Simulation summary

PdCo (space group #166) ((0001) in-plane biaxial strain of -0.75%) was studied in MEAM (force field) (remark: not the ground state), where its E_strained − E_unstrained equals 1.491 meV/atom and its direction-averaged in-plane stress σ_ip (positive for tension) equals -2.469 GPa.

Within PET-MAD-S 1.6 (machine-learned potential), Mg₅In (space group #189) ((0001) plane strained biaxially by +2.4%, remaining dimensions unchanged) is found to have an E_strained − E_unstrained of 7.507 meV/atom and a direction-averaged in-plane stress σ_ip (positive for tension) of 2.110 GPa.

SiO2 (space group P6222) (+2.4% biaxial strain in the (0001) plane, other dimensions held) was studied in PET-OMAD-S (machine-learned potential), where its E_strained − E_unstrained equals 13.33 meV/atom and its direction-averaged in-plane stress σ_ip (positive for tension) equals 6.248 GPa.

Within PBEsol, Ba3In2O6 (space group I4/mmm) (-1.6% biaxial strain in the (100) plane) is found to have an E_strained − E_unstrained of 3.721 meV/atom and a direction-averaged in-plane stress σ_ip (positive for tension) of -2.123 GPa.

Within PBEsol, Sr3HfTi2O9 (space group P4/mmm) (-2.4% uniaxial strain along [001]) is found to have an E_strained − E_unstrained of 8.191 meV/atom and a uniaxial stress (tension positive) of -8.810 GPa.

ordered Ag₃CrO₄Br₀.₅Cl₀.₅ (space group #99) (ε_[100] = -3%, uniaxial) was studied in PET-MAD-S 1.6+D3(BJ) (machine-learned potential), where its E_strained − E_unstrained equals 2.583 meV/atom and its uniaxial stress (tension positive) equals -1.742 GPa.

Ta3VO8 (space group P2/m) (-1% biaxial strain in the (001) plane) was studied in CHGNet 0.3.0 (machine-learned potential), where its E_strained − E_unstrained equals 0.796 meV/atom and its direction-averaged in-plane stress σ_ip (positive for tension) equals -1.045 GPa.

Within PET-OMAD-S (machine-learned potential), Cu2ZnO4 (space group I41/a) (+1% biaxial strain in the (110) plane, other dimensions held) is found to have an E_strained − E_unstrained of 2.275 meV/atom and a direction-averaged in-plane stress σ_ip (positive for tension) of 3.534 GPa.

Li4TiO4 (space group Cmcm) (-1% uniaxial strain along [001]) was studied in PET-OMat-S+D3(BJ) (machine-learned potential), where its E_strained − E_unstrained equals 0.363 meV/atom and its uniaxial stress (tension positive) equals -1.235 GPa.

A-type yttrium(III) oxide (space group #164) (under +4.5% shear between [11-20] and [0001]) was studied in LDA, where its E_strained − E_unstrained equals 7.933 meV/atom and its σ_shear equals 4.388 GPa.

ordered Hg₀.₅Zn₀.₅S (space group #8) ((010) in-plane biaxial strain of -1.5%) was studied in Stillinger-Weber (force field), where its E_strained − E_unstrained equals 3.845 meV/atom and its direction-averaged in-plane stress σ_ip (positive for tension) equals -1.829 GPa.

ordered Ba₀.₅Sr₀.₅HfO₃ (space group #123) ((001) plane strained biaxially by +1.6%, remaining dimensions unchanged) was studied in MACE-MPA-0 (machine-learned potential), where its E_strained − E_unstrained equals 8.828 meV/atom and its direction-averaged in-plane stress σ_ip (positive for tension) equals 5.827 GPa.